DFT results

[PBE+D3(BJ)] ZnI2O6 (P3): lattice parameter along the a axis = 5.604 angstrom, lattice parameter c = 4.728 angstrom